formula & symmetry & system & functional & remark & result \\
\hline
NbBrCl4 & P-1, No. 2 & (01-1) surface plane & r2SCAN+rVV10 & - & IP 7.58 eV \\
Hf2CuGe2 & C2/m & (20-1) surface & r2SCAN meta-GGA & - & WF 4.46 eV \\
Gd2O2(CO3) & Cmcm & (100) surface & r2SCAN meta-GGA & - & surface energy γ 0.74 J m⁻² \\
Zr5BN4 & I4/m, No. 87 & (001) surface plane & r2SCAN meta-GGA & on (001), with the saddle 0.51 eV below the gas & E_a(H2O(g) dissociative adsorption, r2SCAN) 0.00 eV \\